Simulation summary

Task: estimate the r2SCAN result for the recoil ejection of O from the surface of TiN(100) after 8.4 per nm² N-to-2 O replacements on the bare surface (O bonded to 3 Ti atoms of the slab and 0.21 Å lower than the highest atom, initial velocity along the outward normal, 0.71 nm² supercell, T = 0 K) (remark: not checked against measurements).
Answer: unrelaxed binding energy of O (cost of removal as a neutral atom, all atoms fixed) 9.17 eV

Task: estimate the RPBE on r²SCAN geometries result for the recoil ejection of HfBr from the surface of a-HfO2 carrying 6.7 OH nm⁻², 1.7 nm⁻² of which were then replaced by Br (HfBr with 5 Hf-O bonds to the surface given a translational kick straight out along the normal, its Hf starting 2.58 Å under the highest atom, in a 1.19 nm² cell at 0 K) (remark: not checked against measurements; a learned potential made the glass).
Answer: single-point removal energy of neutral HfBr with no geometry optimization 18.00 eV

Task: estimate the r²SCAN+rVV10 on r²SCAN geometries result for the recoil ejection of Br from the surface of initially clean Mo(110) with 1.2 Br atoms added per nm² (outermost Br atom with 3 Br-Mo bonds to the surface, recoil along the outward surface normal, 0.84 nm² cell, 0 K) (remark: the same calculation in r2SCAN missed its lab check on differences between elements' cohesive energies).
Answer: unrelaxed binding energy of Br (cost of removal as a neutral atom, all atoms fixed) 4.32 eV

Q: What does HSE06 on r²SCAN geometries give for the recoil ejection of SiH from the surface of Si(100)-(2×1) with OH- and H-capped dimer ends, the OH ends all on one side of the row (1.18 nm² cell, 0 K, initial velocity along the outward normal given to the whole SiH unit, which is anchored by 3 Si-Si bonds and whose Si sits 2.04 Å below the top atom) (remark: the same calculation in r2SCAN missed its lab check on differences between elements' cohesive energies)?
A: The single-point removal energy of neutral SiH with no geometry optimization is 7.05 eV.

Q: What does RPBE on r²SCAN geometries give for the recoil ejection of AlF from the surface of fluorinated α-Al2O3(1-102), with 8.2 terminal F and 8.2 bridging F per nm² (kick along the outward normal to the group AlF as a whole, which has 3 Al-O and 2 Al-F bonds to the surface and whose Al lies 1.57 Å below the highest atom, 1.22 nm² cell at 0 K) (remark: not checked against measurements)?
A: The single-point removal energy of neutral AlF with no geometry optimization is 9.05 eV.

Q: What does RPBE on r²SCAN geometries give for the recoil ejection of Si(NH2)2 from the surface of rearranged form of amorphous Si3N4 with NH2 and NH, then modified (added HF: 1.7 per nm²) (kick along the outward normal to the group Si(NH2)2 as a whole, which has 2 Si-N bonds to the surface and whose Si lies 1.98 Å below the highest atom, 1.16 nm² cell at 0 K) (remark: not checked against measurements; a learned potential made the glass)?
A: The single-point removal energy of neutral Si(NH2)2 with no geometry optimization is 7.39 eV.

Q: What does r2SCAN give for the recoil ejection of S from the surface of initially clean Cu(111) with 4.6 S atoms added per nm² (outermost S atom with 3 S-Cu bonds to the surface, recoil along the outward surface normal, 0.66 nm² cell, 0 K) (remark: this method missed its lab check on differences between elements' cohesive energies)?
A: The unrelaxed binding energy of S (cost of removal as a neutral atom, all atoms fixed) is 4.54 eV.

Task: estimate the RPBE on r²SCAN geometries result for the recoil ejection of O from the surface of OCH3-functionalized α-cristobalite SiO2(101) at 4.9 nm⁻² (O bonded to 2 Si atoms of the slab and 3.31 Å lower than the highest atom, initial velocity along the outward normal, 1.63 nm² supercell, T = 0 K) (remark: not checked against measurements).
Answer: unrelaxed binding energy of O (cost of removal as a neutral atom, all atoms fixed) 8.76 eV

Q: What does r2SCAN give for the recoil ejection of W from the surface of initially clean W(110) with 10.6 H atoms added per nm² (W kicked along the outward surface normal, bonded to the surface by 10 W-W and 3 W-H bonds, 1.06 Å beneath the topmost atom, 0.85 nm² supercell, T = 0 K) (remark: this method missed its lab check on differences between elements' cohesive energies; the free atom's calculated spin isn't the real one's)?
A: The unrelaxed binding energy of W (cost of removal as a neutral atom, all atoms fixed) is 10.28 eV.

Task: estimate the PBEsol on r²SCAN geometries result for the recoil ejection of InF from the surface of fluorinated bixbyite In2O3(111), with 10.1 F per nm² (In at z_top − 1.32 Å (z_top = highest atom), InF kicked as one unit along the outward normal with its shared ligands, bonded to the surface via 2 In-O, 3 In-F and 1 F-In, A = 1.78 nm², T = 0 K) (remark: not checked against measurements).
Answer: single-point removal energy of neutral InF with no geometry optimization 9.01 eV

Q: What does r2SCAN give for the recoil ejection of Se from the surface of monolayer WSe2 (kick 50° from the outward normal at a random open azimuth to the outermost Se, which has 3 Se-W bonds to the surface, 1.51 nm² cell at 0 K) (remark: not checked against measurements)?
A: The unrelaxed binding energy of Se (cost of removal as a neutral atom, all atoms fixed) is 5.82 eV.

Q: What does RPBE on r²SCAN geometries give for the recoil ejection of O from the surface of initially clean Al(111) with 3.6 O atoms added per nm² (outermost O atom with 3 O-Al bonds to the surface, recoil along the outward surface normal, 0.83 nm² cell, 0 K) (remark: the same calculation in r2SCAN missed its lab check on differences between elements' cohesive energies)?
A: The unrelaxed binding energy of O (cost of removal as a neutral atom, all atoms fixed) is 7.29 eV.

Q: What does r2SCAN give for the recoil ejection of MgCl from the surface of MgO(100) after 5.7 per nm² O-to-2 Cl replacements on the bare surface (outward-normal kick to the whole MgCl group incl. shared ligands, 5 Mg-Cl and 1 Cl-Mg bonds to the surface, Mg 1.42 Å below the highest atom, 1.41 nm² cell, 0 K) (remark: not checked against measurements)?
A: The single-point removal energy of neutral MgCl with no geometry optimization is 7.54 eV.

Q: What does r2SCAN give for the recoil ejection of S2MoF3 from the surface of monolayer of MoS2, then modified (added F: 2.9 per nm²) (kick along the outward normal to the group S2MoF3 as a whole, which has 2 S-Mo bonds to the surface and whose S lies 3.93 Å below the highest atom, 1.40 nm² cell at 0 K) (remark: not checked against measurements)?
A: The single-point removal energy of neutral S2MoF3 with no geometry optimization is 3.04 eV.

Task: estimate the PBEsol on r²SCAN geometries result for the recoil ejection of NH from the surface of NH2,H-passivated AlN(10-10) (1 NH2 per outermost Al, 1 H per outermost N) (NH with 3 N-Al bonds to the surface given a translational kick straight out along the normal, its N starting 2.61 Å under the highest atom, in a 0.93 nm² cell at 0 K) (remark: not checked against measurements).
Answer: single-point removal energy of neutral NH with no geometry optimization 8.04 eV